Within PBEsol, a (0001) film of Li (about 15 Å thick, with Mg for the outermost Li) is found to have an average nearest-neighbour interatomic distance of 3.057 Å, a distance between the outermost atomic planes of 12.59 Å and a nearest-neighbour distance from a substitution site to the rest of the slab of 3.081 Å.
Within r2SCAN, the (110) surface of V3W5 in P4/mmm (10.9 Å film) is found to have an average nearest-neighbour interatomic distance of 2.628 Å, a distance between the top and bottom atomic planes of the slab of 8.726 Å and a shortest nearest-neighbor distance of 2.594 Å.
Within r2SCAN, a (110) slab of Ta3VW4 intermetallic in P4/mmm (4.5 Å film) is found to have an average nearest-neighbour interatomic distance of 2.592 Å, a distance between the top and bottom atomic planes of the slab of 2.203 Å and a shortest nearest-neighbor distance of 2.463 Å.
Within r2SCAN, the (101) surface of Au5Ag4Ge in P4/mmm (8.6 Å film) is found to have an average nearest-neighbour interatomic distance of 2.798 Å, a distance between the top and bottom atomic planes of the slab of 8.254 Å and a shortest nearest-neighbor distance of 2.698 Å.
Within PBEsol, a (100) film of La2SnSe5 (about 12 Å thick (on the ordered crystal's own axes), with Te for the outermost Se) is found to have an average nearest-neighbour interatomic distance of 2.817 Å, a distance between the outermost atomic planes of 11.79 Å and a nearest-neighbour distance from a substitution site to the rest of the slab of 2.925 Å.
Within r2SCAN, a (100) slab of barium copper gallium sulfide BaCu2GaS4 in I-42m (12.7 Å film) is found to have an average nearest-neighbour interatomic distance of 2.347 Å, a distance between the top and bottom atomic planes of the slab of 12.88 Å and a shortest nearest-neighbor distance of 2.202 Å.
Within PBEsol, a (11-20) slab of lanthanum iron oxide LaFeO3 in R-3c (10.9 Å film) is found to have an average nearest-neighbour interatomic distance of 1.993 Å, a distance between the top and bottom atomic planes of the slab of 10.05 Å and a shortest nearest-neighbor distance of 1.852 Å.
Within HSE06, a (11-20) slab of magnesium mercury zinc sulfide Mg2HgZnS4 in P3m1 (6.0 Å film) is found to have an average nearest-neighbour interatomic distance of 2.369 Å, a distance between the top and bottom atomic planes of the slab of 4.558 Å and a shortest nearest-neighbor distance of 2.255 Å.
A (110) slab of Ti3Co2Cu intermetallic in P4/mmm (4.2 Å film) was studied in PBEsol, where its average nearest-neighbour interatomic distance equals 2.346 Å, its distance between the top and bottom atomic planes of the slab equals 2.193 Å and its shortest nearest-neighbor distance equals 2.299 Å.
Within r2SCAN, a (100) slab of TiVW intermetallic in P4/nmm (6.2 Å film) is found to have an average nearest-neighbour interatomic distance of 2.568 Å, a distance between the top and bottom atomic planes of the slab of 4.533 Å and a shortest nearest-neighbor distance of 2.431 Å.
A (001) slab of AuAg3 intermetallic in Cmcm (7.1 Å film) was studied in r2SCAN, where its average nearest-neighbour interatomic distance equals 2.887 Å, its distance between the top and bottom atomic planes of the slab equals 4.851 Å and its shortest nearest-neighbor distance equals 2.872 Å.
Within r2SCAN, a (10-10) slab of Ti5Co intermetallic in P6_3/mmc (9.4 Å film) is found to have an average nearest-neighbour interatomic distance of 2.461 Å, a distance between the top and bottom atomic planes of the slab of 8.052 Å and a shortest nearest-neighbor distance of 2.356 Å.